First-principles data

crystal, symmetry, case, functional, electron affinity [eV]
YCu7O12(100) slab, #204, "terminated by half a layer of Cu, with 2 O beneath, from the bulk band edges", r²SCAN, 6.27